Task: estimate the HISS result for defect complex of an oxygen vacancy and an added hydrogen atom near the a-SiO2/a-InGaZnO4 heterointerface (model 2) (1.7 angstroms inside the SiO2 (amorphous) from interface 1) (remark: one site in one model; a metastable level in HSE06; the passivant doesn't stay bonded at the defect; includes a wider rearrangement of the stack; an unsure charge correction; the same calculation in HSE06 missed its lab check).
Answer: (+3/+2) charge transition level above the a-InGaZnO4 VBM 3.15 eV